Calculated properties

| compound | functional | remark | result |
|---|---|---|---|
| one Na adatom on free-standing monolayer 1H-MoS₂ with one Mo replaced by Re | RPBE on r2SCAN+rVV10 geometries | not checked against measurements | ΔE‡ for passage through the sheet, relative to the landing site 7.37 eV |
| Li single atom + V_Se(top) + V_Se(bottom), same column, in free-standing 1H-MoSe₂ monolayer | HSE06+rVV10 on r2SCAN+rVV10 geometries | not checked against measurements | ΔE‡ for passage through the sheet, relative to the landing site 3.49 eV |
| individual Ag atom on free-standing graphene with a pore-6 defect (six atoms of one ring removed), its 6 edge atoms each decorated with a single F | rev-vdW-DF2 on r2SCAN+rVV10 geometries | not checked against measurements | ΔE‡ for passage through the sheet, relative to the landing site 1.93 eV |
| one Ni atom on free-standing monolayer InSe with one Se vacancy in the upper face | r2SCAN+rVV10 | not checked against measurements; from below, a trap on the path costs more to leave | crossing barrier from the upper face to the lower face, with the landed adatom as initial state 0.94 eV; ΔE‡ for upward passage through the sheet, relative to the landing site on the lower face 0.50 eV |
| one W atom on free-standing 1H-MoS₂ single layer with one column of S (upper and lower) substituted by O | RPBE on r2SCAN+rVV10 geometries | not checked against measurements | ΔE‡ for passage through the sheet, relative to the landing site 3.54 eV |
| Cr single atom + V_Se(top) + V_Se(bottom), same column, in free-standing 1H-MoSe₂ monolayer | RPBE on r2SCAN+rVV10 geometries | not checked against measurements; assumes that the spin changes freely | ΔE‡ for passage through the sheet, relative to the landing site 1.89 eV |
| Bi single atom + V_Se(top) + V_Se(bottom), nearest pair, in free-standing 1T-HfSe₂ monolayer | rev-vdW-DF2 on r2SCAN+rVV10 geometries | not checked against measurements; may not be converged; the empty opening is metastable; leaving the opening costs more | ΔE‡ for passage through the sheet, relative to the landing site 1.40 eV |
| one Ni atom on free-standing monolayer h-BN with a single B vacancy | HSE06+rVV10 on r2SCAN+rVV10 geometries | not checked against measurements; leaving the opening costs more | ΔE‡ for passage through the sheet, relative to the landing site 0.86 eV |
| single Pd atom on free-standing monolayer 1H-MoSe₂ with a single Mo vacancy | r2SCAN+rVV10 | not checked against measurements; leaving the opening costs more | ΔE‡ for passage through the sheet, relative to the landing site 0.07 eV |
| one Pt atom on free-standing monolayer 1H-MoS2 with Re in place of one Mo | rev-vdW-DF2 on r2SCAN+rVV10 geometries | not checked against measurements; the top is a crossing of two electronic states | ΔE‡ for passage through the sheet, relative to the landing site 3.77 eV |
| one W atom on free-standing pristine monolayer InSe | rev-vdW-DF2 on r2SCAN+rVV10 geometries | not checked against measurements; a trap on the path costs more to leave | ΔE‡ for passage through the sheet, relative to the landing site 0.15 eV |
| one Mo atom on free-standing monolayer 1H-MoS2 with a vacancy of one Mo and three of its S neighbours (cut from the upper face) | rev-vdW-DF2 on r2SCAN+rVV10 geometries | not checked against measurements; a lower path may be missing; leaving the opening costs more | crossing barrier from the upper face to the lower face, with the landed adatom as initial state 1.28 eV; ΔE‡ for upward passage through the sheet, relative to the landing site on the lower face 1.69 eV |
| one Ga atom on free-standing graphene with a divacancy whose 4 rim atoms are replaced by N and O in turn | rev-vdW-DF2 on r2SCAN+rVV10 geometries | not checked against measurements | ΔE‡ for passage through the sheet, relative to the landing site 2.14 eV |
| single Mn atom on freestanding 1T-SnS₂ monolayer with one S vacancy in the top S layer | r2SCAN+rVV10 | not checked against measurements; a trap on the path costs more to leave; from below, a trap on the path costs more to leave; assumes that the spin changes freely | crossing barrier from the upper face to the lower face, with the landed adatom as initial state 0.89 eV; ΔE‡ for upward passage through the sheet, relative to the landing site on the lower face 1.58 eV |
| one V atom on a perfect InSe monolayer without a substrate | HSE06+rVV10 on r2SCAN+rVV10 geometries | not checked against measurements; a trap on the path costs more to leave; the highest hop lies on one face, not in the crossing | ΔE‡ for passage through the sheet, relative to the landing site 0.12 eV |
| Rh single atom + V_S(top) + V_S(bottom), same column, in free-standing 1H-MoS₂ monolayer | r2SCAN+rVV10 | not checked against measurements | ΔE‡ for passage through the sheet, relative to the landing site 2.80 eV |
| one Sn atom on free-standing monolayer h-BN with a 21.8° tilt boundary of pentagons and heptagons, with B-B bonds | HSE06+rVV10 on r2SCAN+rVV10 geometries | not checked against measurements | crossing barrier from the upper face to the lower face, with the landed adatom as initial state 6.16 eV; ΔE‡ for upward passage through the sheet, relative to the landing site on the lower face 5.93 eV |
| Hf adatom on free-standing graphene with a divacancy having 4 edge C atoms substituted by O | HSE06+rVV10 on r2SCAN+rVV10 geometries | not checked against measurements; leaving the opening costs more | ΔE‡ for passage through the sheet, relative to the landing site 1.46 eV |
| single Ta atom on freestanding pristine monolayer 1T-PtS₂ | RPBE on r2SCAN+rVV10 geometries | not checked against measurements | ΔE‡ for passage through the sheet, relative to the landing site 2.65 eV |
| one Al atom on free-standing 1H-MoS₂ single layer with one column of S (upper and lower) substituted by O | HSE06+rVV10 on r2SCAN+rVV10 geometries | not checked against measurements | ΔE‡ for passage through the sheet, relative to the landing site 3.38 eV |
| single Fe atom on freestanding pristine monolayer 1H-MoS₂ | HSE06+rVV10 on r2SCAN+rVV10 geometries | not checked against measurements | ΔE‡ for passage through the sheet, relative to the landing site 2.17 eV |
| one Y adatom on free-standing monolayer 1H-MoS₂ with a 21.8° pentagon/heptagon tilt grain boundary (Mo-Mo bonded) | HSE06+rVV10 on r2SCAN+rVV10 geometries | not checked against measurements | ΔE‡ for passage through the sheet, relative to the landing site 3.97 eV |
| individual Pd atom on free-standing graphene with a pore-6 defect (six atoms of one ring removed), its 6 edge atoms each decorated with a single F | r2SCAN+rVV10 | not checked against measurements | ΔE‡ for passage through the sheet, relative to the landing site 1.98 eV |
| one Li atom on suspended single-layer 1H-WSe₂ with a vacancy cluster of one W plus three nearest-neighbour Se atoms, cut from the top face | rev-vdW-DF2 on r2SCAN+rVV10 geometries | not checked against measurements; leaving the opening costs more | crossing barrier from the upper face to the lower face, with the landed adatom as initial state 0.22 eV; ΔE‡ for upward passage through the sheet, relative to the landing site on the lower face 0.13 eV |
| one V atom adsorbed on free-standing monolayer h-BN perforated by a six-atom (one-ring) hole | r2SCAN+rVV10 | not checked against measurements; the atom falls into the opening, which then holds it; leaving the opening costs more | ΔE‡ for passage through the sheet, relative to the landing site 0.00 eV |
| single Nb atom on freestanding 1T-PtS₂ monolayer with one S vacancy in the top S layer | r2SCAN+rVV10 | not checked against measurements; a trap on the path costs more to leave; from below, a trap on the path costs more to leave; assumes that the spin changes freely | crossing barrier from the upper face to the lower face, with the landed adatom as initial state 1.15 eV; ΔE‡ for upward passage through the sheet, relative to the landing site on the lower face 0.13 eV |
| Nb adatom on suspended graphene with a 5-7 tilt grain boundary (misorientation angle 21.8°) | HSE06+rVV10 on r2SCAN+rVV10 geometries | not checked against measurements | ΔE‡ for passage through the sheet, relative to the landing site 4.80 eV |
| single Na atom on freestanding pristine monolayer 1H-TaS₂ | RPBE on rev-vdW-DF2 geometries | not checked against measurements | ΔE‡ for passage through the sheet, relative to the landing site 5.59 eV |
| one Ti atom on free-standing monolayer 1H-MoS2 with a 21.8° tilt boundary of pentagons and heptagons, with Mo-Mo bonds | r2SCAN+rVV10 | not checked against measurements; assumes that the spin changes freely; leaving the opening costs more | ΔE‡ for passage through the sheet, relative to the landing site 1.13 eV |
| one Zn atom on free-standing pristine monolayer 1H-MoS2 | HSE06+rVV10 on r2SCAN+rVV10 geometries | not checked against measurements | ΔE‡ for passage through the sheet, relative to the landing site 5.00 eV |
| single Hf atom on freestanding pristine monolayer 1T-SnS₂ | rev-vdW-DF2 on r2SCAN+rVV10 geometries | not checked against measurements; a trap on the path costs more to leave; assumes that the spin changes freely | ΔE‡ for passage through the sheet, relative to the landing site 1.32 eV |
| Au/h-BN free-standing monolayer with a pentagon-heptagon grain boundary, tilt angle 21.8°, homoelemental N-N bonds (one Au atom) | RPBE on r2SCAN+rVV10 geometries | not checked against measurements | crossing barrier from the upper face to the lower face, with the landed adatom as initial state 3.66 eV; ΔE‡ for upward passage through the sheet, relative to the landing site on the lower face 3.81 eV |